Simulation summary

Calculations on orthorhombic Ba₃PbO₄ in Amm2 with r²SCAN+D3(BJ) (remark: doubtful: the cell and its end members may not have kept one structure) yield a ΔH_mix relative to PbO (Pbcm) and BaO (Pbcm) of -31.97 meV per atom.
With rev-vdW-DF2, we obtain for monoclinic BaPb₃O₄ in Pm (remark: doubtful: the cell and its end members may not have kept one structure) a ΔH_mix relative to PbO (Pbcm) and BaO (Pbcm) of -34.53 meV per atom.